First-principles data

Formula & Symmetry & System & Method & Remark & Result \\
\hline
CaSn2 & P-3m1 & - & DFT (PBEsol) & without LO-TO splitting & ω_max(Γ) 160 1/cm \\
Zr3ZnIn2 & P4/mmm & - & HSE03 & - & V/N 20.8 Å^3/atom \\
W2OF8 & C2/m & - & DFT-LDA & doubtful: the gap is so narrow that the bands may be crossed or inverted & calculated band gap 0.03 eV \\
Ge5SiN8 & R-3m & - & DFT-LDA & - & formation energy -0.51 eV/atom \\
Cu2CdGeS2Se2 & Fmm2 & (001) biaxial strain, ε∥ = -3.6%, ε⊥ = 0 & DFT-LDA & - & E(ε) − E(0) 32.25 meV atom⁻¹; mean in-plane stress (negative in compression) -7.545 GPa \\
BaGaSb & P3m1 & - & r2SCAN meta-GGA & without LO-TO splitting & ω_max(Γ) 162 1/cm \\
B3 beryllium selenide & - & -1.2% isotropic strain within the (111) plane & r2SCAN meta-GGA & - & E(ε) − E(0) 3.183 meV atom⁻¹; mean in-plane stress (negative in compression) -2.444 GPa \\
BiSbTe2I2 & Pm & - & r²SCAN+D3(BJ) & - & electron effective mass m* 0.38 m_e \\